compound & case & method & remark & result \\
\hline
a vacancy of O at the 180° domain wall on (010) in polar orthorhombic (Pca21) HfO2 & with the tetragonal pattern kept and the polar layers in register, charge +2, defect at (0.25, 0.75, 0.25) of the non-polar parent's cell, 3-fold O site, one defect per 53 Å² of wall, wall moving with oxygen staying in its cation tetrahedron & PBEsol on r²SCAN+rVV10 geometries & not checked against measurements; the wall slides freely from some places; uncorrected for its images' field, which can attract the wall & highest overall climb for the wall to pass the defect (easier direction) 0.760 eV; highest overall climb for the wall to pass the defect (harder direction) 0.780 eV \\
Al in place of Hf paired with a vacancy of O at the 180° domain wall on (100) in polar orthorhombic (Pca21) HfO2 & with the tetragonal pattern kept and the polar layers in register, charge +1, defect at (0, 0, 0) and (0.25, -0.25, 0.25) of the non-polar parent's cell, 3-fold O site, one defect per 51 Å² of wall, wall moving with oxygen staying in its cation tetrahedron & PBEsol on r²SCAN+rVV10 geometries & not checked against measurements; the wall slides freely from some places; the fixed cell favours places midway through a step; depends on the cell's width; a well on the path isn't counted; uncorrected for its images' field, which can attract the wall & highest overall climb for the wall to pass the defect (easier direction) 0.539 eV; highest overall climb for the wall to pass the defect (harder direction) 1.175 eV \\
interstitial O at the 180° domain wall on (010) in polar orthorhombic (Pca21) Hf0.5Zr0.5O2 & tetragonal pattern unchanged across the wall, polar layers unshifted, cations ordered in alternating planes ⊥ c, charge q = -2, defect position (0, 0, 0.5) in nonpolar parent-cell coordinates, wall area 53 Å²/defect, non-crossing wall motion (each O stays in its own cation tetrahedron) & r²SCAN+rVV10 & not checked against measurements; the defect partly reverses its neighbours; the defect changes its form as the wall passes; a layer can be half reversed, so the wall's places are only nominal; the extra O can hold its layer partly reversed; the wall slides freely from some places; uncorrected for its images' field, which can attract the wall & highest overall climb for the wall to pass the defect (easier direction) 0.498 eV; highest overall climb for the wall to pass the defect (harder direction) 0.555 eV \\
La_Hf–V_O pair at the 180° (110) DW in polar o-phase Hf0.5Zr0.5O2 (Pca2_1) & with the tetragonal pattern reversed and the polar layers in register, cations ordered in planes that alternate along c, charge +1, defect at (0, 0, 0) and (0.25, -0.25, 0.25) of the non-polar parent's cell, 3-fold O site, one defect per 74 Å² of wall, wall moving with oxygen crossing the cation plane & r²SCAN+rVV10 & not checked against measurements; the defect changes its form as the wall passes; a layer can be half reversed, so the wall's places are only nominal; depends on the cell's width; a well on the path isn't counted; uncorrected for its images' field, which can attract the wall & highest overall climb for the wall to pass the defect (easier direction) 1.306 eV; highest overall climb for the wall to pass the defect (harder direction) 1.306 eV \\
Y_Hf–V_O pair at the 180° (010) DW in polar o-phase HfO2 (Pca2_1) & wall without tetragonal-mode reversal or polar-layer shift, moving with O kept inside its metal tetrahedron, one q = +1 complex per 53 Å² of wall, located at (0, 0, 0) and (0.25, -0.25, 0.25) in the non-polar parent cell, 3-fold O site & PBEsol on r²SCAN+rVV10 geometries & not checked against measurements; the wall slides freely from some places; uncorrected for its images' field, which can attract the wall & highest overall climb for the wall to pass the defect (easier direction) 0.675 eV; highest overall climb for the wall to pass the defect (harder direction) 0.814 eV \\
wurtzite AlN with a pair of Sc atoms on Al sites at the 180° domain wall on (21-30) & array of kinks spaced 2.5 cells apart on an IDB*, wall moves as the kinks move, defect of charge 0 with its members at (0.333, 0.667, 0) and (-0.333, 0.333, 0.5) of the non-polar parent cell, wall area 82 Å²/defect & LDA on r²SCAN+rVV10 geometries & not checked against measurements & highest overall climb for the wall to pass the defect (easier direction) 1.082 eV; highest overall climb for the wall to pass the defect (harder direction) 1.082 eV; barrier for the same area of wall without the defect 0.976 eV \\
N impurity replacing O at the 180° DW on (010) in the polar o-phase (Pca2_1) of HfO2 & with the tetragonal pattern kept and the polar layers in register, at -1% biaxial strain across the polar axis, charge -1, defect at (0.25, 0.75, 0.25) of the non-polar parent's cell, 3-fold O site, one defect per 53 Å² of wall, wall moving with oxygen staying in its cation tetrahedron & LDA on r²SCAN+rVV10 geometries & not checked against measurements; the wall slides freely from some places; uncorrected for its images' field, which can attract the wall & highest overall climb for the wall to pass the defect (easier direction) 0.527 eV; highest overall climb for the wall to pass the defect (harder direction) 0.528 eV \\
Sc in place of Al paired with O in place of N at the 180° domain wall on (21-30) in wurtzite AlN & an IDB* with a kink every 2½ cells, whose step moves those kinks, charge +1, defect at (0.333, 0.667, 0) and (-0.333, 0.333, 0) of the non-polar parent's cell, one defect per 82 Å² of wall & HSE06 on r²SCAN+rVV10 geometries & not checked against measurements; uncorrected for its images' field, which can attract the wall & highest overall climb for the wall to pass the defect (easier direction) 1.251 eV; highest overall climb for the wall to pass the defect (harder direction) 1.252 eV \\
Al_Hf–V_O pair at the 180° (010) DW in polar o-phase Hf0.5Zr0.5O2 (Pca2_1) & tetragonal distortion pattern retained, polar layers in registry, alternating cation planes along [001], q = +1, defect pair at fractional coordinates (0, 0, 0) and (0.25, -0.25, 0.25) of the nonpolar parent, 3-coordinate O site, 53 Å² of wall per pair, wall migration without oxygen leaving its cation tetrahedron & PBEsol on r²SCAN+rVV10 geometries & not checked against measurements; the defect partly reverses its neighbours; the wall slides freely from some places; only estimated from the clean wall's barrier; uncorrected for its images' field, which can attract the wall & highest overall climb for the wall to pass the defect (easier direction) 0.411 eV; highest overall climb for the wall to pass the defect (harder direction) 1.049 eV \\